DFT results

Calculations on a bilayer of α-In2Se3-type In2S3 (fourfold side up) on α-In2Se3-type In2S3 (fourfold side down) in AbBcA AcBbA stacking (at +2% biaxial strain, sites lettered from the bottom, anions in capitals) with r2SCAN+rVV10 (remark: not checked against measurements) yield an energy relative to AbBcA BaCcB stacking of 106.25 meV per unit cell and an interlayer spacing between the facing atomic planes of 3.808 Å.